DFT results

We ran DFT-PBEsol on Na2CdSTe (P3m1) and found that its elastic Debye temperature is 207.4 K.
We ran DFT-PBEsol on HfNb₂MoC₄ (C2/m) and found that its elastic Debye temperature is 677.2 K.
We ran DFT-PBEsol on RhAsTe (P2₁/c) and found that its elastic Debye temperature is 347.2 K.
We ran DFT-PBEsol on MgTl₂SiSe₄ (I-42m) and found that its elastic Debye temperature is 162.8 K.
We ran DFT-HSE06 on Mg₂AlGa₃O₈ (R-3m) and found that its elastic Debye temperature is 666.1 K.
We ran SevenNet-0 (machine-learned potential) on OsFeP2 (Pmc21) (remark: doubtful: it relaxed to a cell whose proportions differ from the given one's by over 8%) and found that its elastic Debye temperature is 351.7 K.
We ran DFT-r2SCAN on Nb₄RuRhAl₆ (P-3m1) and found that its elastic Debye temperature is 522.8 K.
When Nb₂CSb (R-3m) is calculated with DFT-PBEsol, the elastic Debye temperature is 330.4 K.